DFT results

rhombohedral Li2Ca4ZnCd intermetallic (R-3m, no. 166), +3% biaxial strain in the (0001) plane, other dimensions held by GGA-PBEsol → mean nearest-neighbour (NN) spacing 3.252 Å, smallest first-neighbour distance of calcium 3.194 Å, longest Ca–neighbour distance in the first coordination sphere 3.839 Å
Fe2PtPd (Pmmm) by rSCAN → electronic DOS in a window of about ±0.2 eV centered on the Fermi energy 0.601 states/eV per atom, Fermi velocity averaged over the Fermi surface 4.902 10⁵ m/s, spin polarisation of the electronic states near the Fermi level -52.41 %, largest on-site spin moment 3.176 μ_B
zinc-blende Si0.5Ge0.5 by GGA-PBE → volume 22 Å3/atom
monoclinic CuAl3 intermetallic (C2/m, no. 12) by EAM (force field) → volume 16 Å3/atom
rhombohedral MnCdTe2 (manganese cadmium telluride) (R3m, no. 160) by GGA-PBEsol (remark: not the ground state) → volume 32 Å3/atom
hexagonal LiMn6In3Sb3 (lithium manganese indium antimonide) (P-6m2, no. 187) by SevenNet-0 (machine-learned potential) (remark: without LO-TO splitting) → highest phonon wavenumber at q = 0 (without LO–TO splitting) 281 cm⁻¹
hexagonal Cr4AlN3 (chromium aluminum nitride) (P63/mmc, no. 194) by GGA-PBEsol → ΔEf -0.5 eV per atom
orthorhombic NbNiSi4 (niobium nickel silicide) (F222, no. 22) by WC → electronic DOS in a window of about ±0.2 eV centered on the Fermi energy 0.708 states/eV per atom
ScNbO4 (P-4m2) by GGA-PBEsol → crystallographic density Dx 5.368 g/cm^3, mean nearest-neighbour (NN) spacing 2.004 Å, cell length a 3.480 Å, unit-cell parameter c 5.155 Å, mean bond length between the Sc site and its 4 nearest neighbours 2.041 Å
Fe2GaO4 (Imma), -0.5% biaxial strain in the (100) plane by WC → largest on-site spin moment 3.626 μ_B
tetragonal KNaSe (potassium sodium selenide) (P4/nmm, no. 129) by GGA-PBEsol → calculated smallest direct gap 2.164 eV
Pr2CuO4 (I4/mmm) by LDA (VWN) → magnetic moment 0.5 μ_B/atom